Calculated properties

r2SCAN gives Zn12Au7La2 (space group P-3) a La 5d contribution to N(EF) in states per eV per La atom of 1.09, a La 4f contribution to N(EF) in states per eV per La atom of 0.13, an Au 5d contribution to N(EF) in states per eV per Au atom of 0.063 and a Zn 3d contribution to N(EF) in states per eV per Zn atom of 0.006.
r2SCAN gives Al2AgSrSi (space group Imm2) a Sr 4d contribution to N(EF) in states per eV per Sr atom of 0.30, an Ag 4d contribution to N(EF) in states per eV per Ag atom of 0.053, an Al 3p contribution to N(EF) in states per eV per Al atom of 0.20 and a Si 3p contribution to N(EF) in states per eV per Si atom of 0.18.
r2SCAN predicts that Ca3Mg4 (space group I4/mmm) has a Ca 3d contribution to N(EF) in states per eV per Ca atom of 0.61.
r²SCAN+rVV10 predicts that PdZr2Te4 (space group C2/m) has a Pd 4d contribution to N(EF) in states per eV per Pd atom of 0.36, a Zr 4d contribution to N(EF) in states per eV per Zr atom of 0.31, a Te 5s contribution to N(EF) in states per eV per Te atom of 0.013 and a Te 5p contribution to N(EF) in states per eV per Te atom of 0.20.
r2SCAN predicts that IrZr2Ge (space group P21/m) has a Zr 4d contribution to N(EF) in states per eV per Zr atom of 1.06, an Ir 5d contribution to N(EF) in states per eV per Ir atom of 0.39, a Ge 4s contribution to N(EF) in states per eV per Ge atom of 0.018 and a Ge 4p contribution to N(EF) in states per eV per Ge atom of 0.34.
r2SCAN gives ordered Nb3In0.75Al0.25 (space group Pmmm) a Nb 4d contribution to N(EF) in states per eV per Nb atom of 1.55, an In 5s contribution to N(EF) in states per eV per In atom of 0.039, an In 5p contribution to N(EF) in states per eV per In atom of 0.46 and an Al 3p contribution to N(EF) in states per eV per Al atom of 0.41.
r²SCAN+rVV10 predicts that HfU3Sb5 (space group P63/mcm) has a U 6d contribution to N(EF) in states per eV per U atom of 0.23, a U 5f contribution to N(EF) in states per eV per U atom of 0.91, a Hf 5d contribution to N(EF) in states per eV per Hf atom of 0.55, a Sb 5s contribution to N(EF) in states per eV per Sb atom of 0.013 and a Sb 5p contribution to N(EF) in states per eV per Sb atom of 0.22.
r2SCAN gives Ru2Sr2As2N (space group C2/m) a Sr 4d contribution to N(EF) in states per eV per Sr atom of 0.23, a Ru 4d contribution to N(EF) in states per eV per Ru atom of 0.86, an As 4s contribution to N(EF) in states per eV per As atom of 0.019, an As 4p contribution to N(EF) in states per eV per As atom of 0.24 and a N 2p contribution to N(EF) in states per eV per N atom of 0.31.
r2SCAN predicts that GaAuZr2 (space group P4/mmm) has a Zr 4d contribution to N(EF) in states per eV per Zr atom of 1.33, an Au 5d contribution to N(EF) in states per eV per Au atom of 0.12, a Ga 4s contribution to N(EF) in states per eV per Ga atom of 0.026 and a Ga 4p contribution to N(EF) in states per eV per Ga atom of 0.18.
r2SCAN predicts that Ru7Zr4P6 (space group Im-3m) has a Zr 4d contribution to N(EF) in states per eV per Zr atom of 0.19, a Ru 4d contribution to N(EF) in states per eV per Ru atom of 0.64 and a P 3p contribution to N(EF) in states per eV per P atom of 0.059.
r2SCAN gives Y3NiGa2Al3 (space group P-62m) an Y 4d contribution to N(EF) in states per eV per Y atom of 0.42, a Ni 3d contribution to N(EF) in states per eV per Ni atom of 0.20, a Ga 4s contribution to N(EF) in states per eV per Ga atom of 0.010, a Ga 4p contribution to N(EF) in states per eV per Ga atom of 0.13 and an Al 3p contribution to N(EF) in states per eV per Al atom of 0.15.
r2SCAN gives Sn4Au2Pd (space group R-3m) a Pd 4d contribution to N(EF) in states per eV per Pd atom of 0.32, an Au 5d contribution to N(EF) in states per eV per Au atom of 0.13, a Sn 5s contribution to N(EF) in states per eV per Sn atom of 0.12 and a Sn 5p contribution to N(EF) in states per eV per Sn atom of 0.43.